Calculated properties

| crystal | system | theory | remark | result |
|---|---|---|---|---|
| dissociation AlH2(acac)* → AlH2* + acac* on the Al/Rh-terminated RhAl(110) surface | acac: acetylacetonate | r2SCAN+rVV10//rev-vdW-DF2 | the same calculation in rev-vdW-DF2 missed its lab check; the barrier may be too low, as DFT didn't follow the whole path | activation barrier from the adsorbed reactant 3.93 eV; energy of the transition state relative to the gas-phase reactant 0.23 eV |
| H-elimination step SiHN(C(CH3)(NCH3))(CH3)(ad) → SiN(C(CH3)(NCH3))(CH3)(ad) + H(ad) on Ir(111) | - | rev-vdW-DF2 | this method missed its lab check | activation barrier from the adsorbed reactant 0.76 eV |
| *Mo(NH)(OH) → *Mo(H2O)N on β-Mo2N(001) (Mo/N termination) | - | rev-vdW-DF2 | this method missed its lab check | activation barrier from the adsorbed reactant 2.28 eV |
| SiHN(CH3)2(ads) → N(CH3)2(ads) + SiH(ads) on hexagonal MoSi2(10-11) (Si termination) | - | r2SCAN+rVV10//rev-vdW-DF2 | the same calculation in rev-vdW-DF2 missed its lab check | activation barrier from the adsorbed reactant 0.58 eV |
| the reaction NH3* → NH2* + H* on Ru(0001) precovered with 2.5 acac per nm² | 1.59 nm² cell, acac: acetylacetonate | r2SCAN+rVV10//rev-vdW-DF2 | the same calculation in rev-vdW-DF2 missed its lab check on clean surfaces' barriers; the barrier may be too high, as the path starts above the reactants' lowest state | activation barrier from the adsorbed reactant 1.68 eV; reverse activation barrier from the separately adsorbed products 1.72 eV; energy of the transition state relative to the gas-phase reactant 0.19 eV |
| elementary step PH* → H* + P* on the Ni-terminated (100) surface of δ-phase Ni2Si in the b < a < c axis setting | - | r2SCAN+rVV10//rev-vdW-DF2 | the same calculation in rev-vdW-DF2 missed its lab check | activation barrier from the adsorbed reactant 0.09 eV |
| splitting of CHCCHCC* into co-products CHCCH* and C2* on the (110) face of molybdenum | - | r2SCAN+rVV10//rev-vdW-DF2 | the same calculation in rev-vdW-DF2 missed its lab check; the barrier may be too low, as DFT didn't follow the whole path | activation barrier from the adsorbed reactant 0.87 eV |
| reaction Co(acac)* → Co* + acac* on Si-terminated CoSi2(111) | acac: acetylacetonate | r2SCAN+rVV10//rev-vdW-DF2 | the same calculation in rev-vdW-DF2 missed its lab check; the barrier may be too low, as DFT didn't follow the whole path | activation barrier from the adsorbed reactant 0.58 eV |